MoCoSi in F4̄3m, No. 216; RPBE; calculated bandgap energy: 0.00 eV
ZrScHg₆ in P6̄m2, No. 187; DFT-r2SCAN; calculated bandgap energy: 0.00 eV
SnGe in P2₁/m, No. 11; DFT-PBE; unit-cell parameter a: 7.628 Å; b lattice parameter: 4.398 Å; c-axis lattice parameter: 10.75 Å; crystal density: 5.287 g/cm3; average distance from each atom to its closest neighbor: 2.627 Å; conventional unit cell angle β: 90.11 degrees
InGa₃Se₄ in P3m1, No. 156, neutral Se vacancy defect (Vac_Se) (site 2 of 4), 32-atom supercell, referenced to the pure elements; PBE+D3(BJ); E_form: 3.04 eV